First-principles data

compound; space group; method; result
La3Au7Si4; C2/m; r²SCAN; "PDOS(EF) of lanthanum 5d orbitals per eV per atom of La 0.63; PDOS(EF) of lanthanum 4f orbitals per eV per atom of La 0.077; PDOS(EF) of gold 5d orbitals per eV per atom of Au 0.090; PDOS(EF) of silicon 3p orbitals per eV per atom of Si 0.35"
Y4ScSe5; I4/mmm, No. 139; r²SCAN; "PDOS(EF) of yttrium 4d orbitals per eV per atom of Y 0.80; PDOS(EF) of scandium 3d orbitals per eV per atom of Sc 1.30; PDOS(EF) of selenium 4p orbitals per eV per atom of Se 0.075"
La2MgNi9; R3m, No. 160; r²SCAN; "PDOS(EF) of lanthanum 5d orbitals per eV per atom of La 0.43; PDOS(EF) of lanthanum 4f orbitals per eV per atom of La 0.060; PDOS(EF) of nickel 3d orbitals per eV per atom of Ni 0.69"
CaRhZn4; Pmma, No. 51; r²SCAN; "PDOS(EF) of calcium 3d orbitals per eV per atom of Ca 0.38; PDOS(EF) of rhodium 4d orbitals per eV per atom of Rh 0.37; PDOS(EF) of zinc 3d orbitals per eV per atom of Zn 0.007"
LaIrGe2; Cmcm, No. 63; r²SCAN; "PDOS(EF) of lanthanum 5d orbitals per eV per atom of La 0.53; PDOS(EF) of lanthanum 4f orbitals per eV per atom of La 0.082; PDOS(EF) of iridium 5d orbitals per eV per atom of Ir 0.42; PDOS(EF) of germanium 4s orbitals per eV per atom of Ge 0.042; PDOS(EF) of germanium 4p orbitals per eV per atom of Ge 0.29"
Sc2RuIrGa4; Amm2, No. 38; r²SCAN; "PDOS(EF) of scandium 3d orbitals per eV per atom of Sc 0.78; PDOS(EF) of ruthenium 4d orbitals per eV per atom of Ru 0.93; PDOS(EF) of iridium 5d orbitals per eV per atom of Ir 0.50; PDOS(EF) of gallium 4s orbitals per eV per atom of Ga 0.034; PDOS(EF) of gallium 4p orbitals per eV per atom of Ga 0.36"
WCrIr2; I4/mmm, No. 139; r²SCAN; "PDOS(EF) of tungsten 5d orbitals per eV per atom of W 0.59; PDOS(EF) of chromium 3d orbitals per eV per atom of Cr 0.85; PDOS(EF) of iridium 5d orbitals per eV per atom of Ir 0.37"
Sr2IrCu3Ga4; P-4m2; r²SCAN; "PDOS(EF) of strontium 4d orbitals per eV per atom of Sr 0.45; PDOS(EF) of iridium 5d orbitals per eV per atom of Ir 0.70; PDOS(EF) of copper 3d orbitals per eV per atom of Cu 0.13; PDOS(EF) of gallium 4s orbitals per eV per atom of Ga 0.050; PDOS(EF) of gallium 4p orbitals per eV per atom of Ga 0.51"
W2Mo5; C2/m, No. 12; r²SCAN; "PDOS(EF) of tungsten 5d orbitals per eV per atom of W 0.37; PDOS(EF) of molybdenum 4d orbitals per eV per atom of Mo 0.48"
Hf2ZrCo; Cmcm, No. 63; r²SCAN; "PDOS(EF) of hafnium 5d orbitals per eV per atom of Hf 0.93; PDOS(EF) of zirconium 4d orbitals per eV per atom of Zr 1.25; PDOS(EF) of cobalt 3d orbitals per eV per atom of Co 0.65"
Sc5Zn; C2/m; r²SCAN; "PDOS(EF) of scandium 3d orbitals per eV per atom of Sc 0.98; PDOS(EF) of zinc 3d orbitals per eV per atom of Zn 0.019"
La2MgPt3Ga4; P-4m2, No. 115; r²SCAN; "PDOS(EF) of lanthanum 5d orbitals per eV per atom of La 0.80; PDOS(EF) of lanthanum 4f orbitals per eV per atom of La 0.081; PDOS(EF) of platinum 5d orbitals per eV per atom of Pt 0.28; PDOS(EF) of gallium 4s orbitals per eV per atom of Ga 0.032; PDOS(EF) of gallium 4p orbitals per eV per atom of Ga 0.57"